DFT results

Calculations on SbNiO3 (space group P4mm, #99) with GGA-PBE yield a volume of 11.5 Å3/atom.

Calculations on Hf3ZrO8 (hafnium zirconium oxide) (space group P-4m2, #115) with r²SCAN0 yield a calculated minimum direct energy gap of 7.246 eV.